{"formula": "Li2HgSiSSe3", "sg": "Cm", "xc": "hybrid DFT (HSE06)", "calculated bandgap [eV]": 2.25}
{"formula": "AgSr2LiAs2", "sg": "P-6m2, No. 187", "case": "fixed LiSr2AgP2 cell", "xc": "HSEsol", "calculated bandgap [eV]": 1.04}
{"formula": "BeMgCd2Te4", "sg": "P-42m", "case": "+1.6% biaxial strain in the (001) plane, other dimensions held", "xc": "DD-r2SCANH", "calculated bandgap [eV]": 2.61}
{"formula": "Mg2Sc2Ir4B", "sg": "I4/mmm", "xc": "DFT-PBEsol", "calculated bandgap [eV]": 0.00}
{"formula": "Ca2AlIn3O8", "sg": "Pm", "xc": "rMS-RPBEl", "calculated bandgap [eV]": 2.56}
{"formula": "Ag2P2O7", "sg": "C2/m, No. 12", "case": "applied [001]–[010] shear of +3.38%", "xc": "HISS", "calculated bandgap [eV]": 0.57}
{"formula": "AlCo3ZrY", "sg": "R3m, No. 160", "xc": "hybrid DFT (HSE06)", "calculated bandgap [eV]": 0.00}
{"formula": "Al5B2P2Sb5", "sg": "R3m", "case": "on the lattice of Al5B2P2As5", "xc": "DFT (r2SCAN)", "calculated bandgap [eV]": 0.00}
{"formula": "GeSi7", "sg": "R3", "xc": "DFT (r2SCAN)", "calculated bandgap [eV]": 0.00}
{"formula": "TaZrSi", "sg": "I4/mmm, No. 139", "case": "applied [001]–[100] shear of +3%", "xc": "hybrid DFT (HSE06)", "calculated bandgap [eV]": 0.00}
{"formula": "SrLaRu", "sg": "Cmcm", "xc": "hybrid DFT (HSE06)", "calculated bandgap [eV]": 0.00}
{"formula": "GaPt2Zr2Sb", "sg": "I-42d, No. 122", "case": "at p = 2 GPa", "xc": "DFT (LDA)", "calculated bandgap [eV]": 1.08}